With r2SCAN, we obtain for La$_6$BiO$_{12}$ (R$\bar{3}$, rhombohedral) a largest site-resolved magnetic moment of 0.16 Bohr magnetons, a magnetization of 0.04 T, an abs((N_↑ − N_↓)/(N_↑ + N_↓)) at E$_F$ of 99 % and an energy change from FM to the most stable non-FM ordering of 11 meV per magnetic atom.